Calculated properties

Q: What does ωB97M-V with measured sublimation enthalpies give for conversion of one WO2Cl2(g) with 3 CH3CH(CH3)OH(g) to W(s), releasing 3 CH3C(CH3)O(g), 2 HCl(g) and 2 H2O(g) (remark: this method missed its lab check)?
A: The Δ_rH(298 K) is 1.59 eV.

Task: estimate the ωB97M-V with measured sublimation enthalpies result for the reaction Ni(tmeda)Cl2(g) + CH3CH2OH(g) → Ni(s) + tmeda(g) + CH3CHO(g) + 2 HCl(g) (tmeda: tetramethylethylenediamine) (remark: this method missed its lab check).
Answer: Δ_rH(298 K) 1.91 eV

Task: estimate the ωB97M(2) with measured sublimation enthalpies result for the reaction Ir(hfac)(CO)2(g) + 4 CH3CH(CH3)OH(g) → Ir(s) + 4 CH3C(CH3)O(g) + 3/2 C2H2(g) + 4 CO(g) + 6 HF(g) (hfac: hexafluoroacetylacetonate) (remark: the same calculation in ωB97M-V missed its lab check).
Answer: Δ_rH(298 K) 4.78 eV

Task: estimate the ωB97M(2) with measured sublimation enthalpies result for the reaction MoO2(acac)2(g) + 2 Si2H6(g) → Mo(s) + 2 CH3C(O)CHCCH2(g) + 4 SiO(g) + 7 H2(g) (acac: acetylacetonate) (remark: the same calculation in ωB97M-V missed its lab check).
Answer: Δ_rH(298 K) 8.12 eV